compound & case & functional & remark & result \\
\hline
amorphous SiO$_{2}$ surface with OH at an areal density of 4.1 nm⁻² & surface Si atom (bonded to 3 O, and to O of the adsorbate; 1.3 Å below the adsorbate-free surface's top heavy atom) beside reacted acetone (inserted into a surface Si-O bond), coverage 0.69 × 10¹⁴ cm⁻² & PBEsol ΔSCF on r2SCAN+rVV10 geometries & its lab check passed, but had no case like this; one small patch, and a learned potential made the glass; the surface is metastable, as it has a lower form; other products may be lower & silicon 2p3/2 ionisation energy referred to the adsorbate-free surface's vacuum level after calibration against a single measured line 108.76 eV; Si 2p3/2 binding energy shift relative to the substrate peak 0.17 eV \\
monoclinic ZrO$_{2}$($\bar{1}$11) hydroxylated to 4.5 bridged OH groups/nm² & Si atom (bonded to 3 C and Cl) of intact adsorbed SiMe3Cl, coverage 0.75 × 10¹⁴ cm⁻² & HSE06 ΔSCF on r2SCAN+rVV10 geometries & its lab check passed, but had no case like this; at best metastable, as a reacted form is lower & silicon 2p3/2 ionisation energy referred to the adsorbate-free surface's vacuum level after calibration against a single measured line 106.49 eV \\